First-principles data

## InPd2RhSn2Y3 (space group Cm, No. 8), point defect V_{Pd}[0], 27-atom supercell, referenced to the pure elements
r2SCAN meta-GGA results
ΔEf: 2.17 eV

## Co3Hf4Ir (space group R-3m, No. 166), point defect V_{Co}[0] (site 1 of 2), cell size N_atoms = 32
DFT (PBEsol) results
electronic DOS in a window of about ±0.4 eV centered on the Fermi energy: 0.896 states/eV per atom
spin polarization around the Fermi energy: -2.52 %
total magnetic moment per cell: 7.488 μB
largest on-site spin moment: 0.978 μB

## WPt5 (space group Cmmm)
r2SCAN+SOC results
remark: doubtful: it includes the strain energy of another functional's geometry
formation energy per atom: -0.18 eV/atom

## NbMnPd2 (space group P4/mmm)
r2SCAN+rVV10 results
electronic DOS in a window of about ±0.4 eV centered on the Fermi energy: 0.449 states/eV per atom
spin polarization around the Fermi energy: -79.57 %
largest on-site spin moment: 3.462 μB

## Br6CrCs2K (space group Fm-3m, No. 225)
r2SCAN+rVV10 results
electron effective mass m*: 1.02 m₀

## copper(II) niobate (CuNb2O6) (space group P-1, No. 2), (100) facet, 10.9 Å thick
DFT (PBEsol) results
remark: not the ground state
electron affinity (EA): 5.62 eV

## BiSbSc2Te6 (space group Cm, No. 8), freestanding sheet, 1L
TASK results
calculated lowest direct band-gap energy E_dir: 1.598 eV

## ordered Sn0.25Ge0.5Si0.25O2 (space group P2/m, No. 10), point defect V_{Ge}[0], 48-atom supercell, referenced to the pure elements
SevenNet-l3i5 (machine-learned potential) results
ΔEf: 11.02 eV